At the PBEsol+SOC level, cubic intermetallic MnIn (Pm3̄m, no. 221) (remark: not the ground state) shows a calculated band-gap energy of 0.00 eV.